Task: estimate the r2SCAN+rVV10 result for the reaction Hf(OiPr)4 → Hf(OiPr)3* + OiPr* (Hf(OiPr)4 = tetraisopropoxohafnium) at a full inhibitor layer of aniline (bound by aniline → C6H6N* + ½ H2; 2.0 per nm²), less one molecule per cell, on clean W(110) (1.48 nm² of surface per supercell) (remark: not checked against measurements).
Answer: reaction energy (from the separated reactants to the adsorbed products) -2.78 eV

Task: estimate the r2SCAN+rVV10 result for polar orthorhombic (Pca21) ZrO2 with La on 3.12% of the cation sites and Ta on 3.12% of the cation sites (stress-free, one quasi-random Zr30LaTaO64 cell, lowest unconstrained path found for polarization reversal in 32 formula units).
Answer: volume per cation site (at the transition state) 34.24 Å³ and calculated band gap (at the transition state) 4.41 eV

Q: What does HSE06 + Boltzmann transport with a constant mean free path give for BaTaSe3 (P6_3/mmc, #194) (r²SCAN geometry) (remark: not checked against measurements; without dispersion, so weakly bound layers or chains may lie too far apart)?
A: The transverse orbital magnetoresistance Δρ/ρ (averaged over three axes, with field times mean free path at 100 T nm) is 0.55 %, the transverse orbital magnetoresistance Δρ/ρ (averaged over three axes, with field times mean free path at 1000 T nm) is 29 %, the longitudinal orbital magnetoresistance Δρ/ρ (averaged over three axes, with field times mean free path at 100 T nm) is 0.085 % and the longitudinal orbital magnetoresistance Δρ/ρ (averaged over three axes, with field times mean free path at 1000 T nm) is 4.1 %.

Q: What does r2SCAN meta-GGA give for a Ga atom (with a share of the trapped electrons; neighbours O at 1.86, 1.87 and 1.90 Å; nearest metal Ga at 2.42 Å; 2.09 Å from the defect) at an O vacancy (charge 0; the missing O was bonded to 4 Ga; nearest metals Ga at 1.8 Å, Ga at 2.1 Å, Ga at 2.3 Å, Ga at 2.3 Å and Ga at 3.2 Å) in amorphous In-Ga oxide (In:Ga = 1:2) (remark: not checked against measurements; a learned potential made the glass; with the core hole its sign may differ)?
A: The initial-state Ga 1s binding-energy shift (relative to its element's mean in the defect-free film) is -0.11 eV and the initial-state Ga 1s binding-energy shift (relative to the same atom without the defect) is -0.06 eV.

Q: What does a collision-limit estimate on PBE0-D3(BJ) give for the gas-phase reaction Hf(SiCl3)(NMe2)3 → Hf(NMe2)3 + SiCl3 (remark: not checked against measurements)?
A: The log10 of an upper bound on the high-pressure rate constant in s⁻¹ (200 °C) is -16.7, the log10 of an upper bound on the high-pressure rate constant in s⁻¹ (300 °C) is -10.2 and the log10 of an upper bound on the high-pressure rate constant in s⁻¹ (400 °C) is -5.7.

Q: What does r2SCAN+rVV10 on rescaled r2SCAN geometries give for interstitial F in CoAl (Pm-3m) (most stable site, F next to 2 Al and 2 Co, F taken from F2 gas) (remark: not checked against measurements; run without spin, though r2SCAN would give the crystal moments)?
A: The solution energy (without zero-point energy) is 1.38 eV and the solution energy (with zero-point energy from r2SCAN) is 1.42 eV.

Q: What does PBEsol on r2SCAN geometries give for a recoiling Al atom in AlN (P63mc) (wurtzite structure, bonded to 4 N, 192-atom cell at 0 K, kicked about 3° off [11-20], 33° from pointing at a bonded neighbour, on a line that passes 0.2 Å from the Al atom 3.1 Å ahead, one trajectory after a recoil of 61.6 eV) (remark: not checked against measurements)?
A: The potential energy over the perfect crystal's (at the trajectory's highest frame) is 41.56 eV.

Task: estimate the rev-vdW-DF2 result for the elementary step cyclo-CH(O)CHCHCHCH* → (Cp)* + O* over Ni(111).
Answer: O-C distance in the transition state (breaking bond) 1.86 Å, magnitude of the transition state's imaginary frequency (rigid slab) 420 cm-1, net Bader charge on the adsorbate in the transition state -0.91 e and zero-point correction to the forward barrier -0.06 eV

Q: What does r2SCAN on r2SCAN+rVV10 geometries give for a C atom (bonded to 2 H, C and Al; one of 2 alike) of intact adsorbed AlEt3 on Si-terminated bare CoSi2(111) surface (outermost trilayer Si-Co-Si) (adsorbed at an areal density of 0.91/nm²) (remark: at best metastable, as a reacted form is lower)?
A: The Bader charge of C (ground state) is -0.61 e, the Bader charge of C (with the core hole, counting its charge) is -1.29 e and the adsorbate's gain of Bader electrons with the core hole (which overstates the charge transfer) is 0.41.

Task: estimate the ωB97X-D3(BJ) result for gaseous ScOBr (name: bromooxoscandium).
Answer: Sc-O distance 1.656 Å, Sc-Br distance 2.515 Å and Br-Sc-O angle 131 degrees

Task: estimate the HSE06 on r2SCAN geometries result for an In atom (bonded to 5 O; 3.32 Å from the defect) at an O vacancy holding one H (charge +1; as H on metal; the missing O was bonded to 1 In and 2 Ga; nearest metals Ga at 1.9 Å, Ga at 1.9 Å, In at 2.7 Å, Zn at 3.4 Å and In at 3.5 Å) in amorphous In-Ga-Zn-O (In:Ga:Zn = 1:3:2) (remark: such values missed their lab check, which had only other elements; a learned potential made the glass).
Answer: quadrupole coupling C_Q of ¹¹⁵In -250 MHz

Task: estimate the HSE06 hybrid DFT result for F_O in amorphous In-Ga-Zn-O (In:Ga:Zn = 2:3:1) (averaged over 6 sites with the defect anion coordinated by 1 In and 1 Ga, EF at the CBM, referenced to ½F2 and ½O2) (remark: a learned potential made the glass; not checked against measurements).
Answer: formation energy (charge +1) -0.77 eV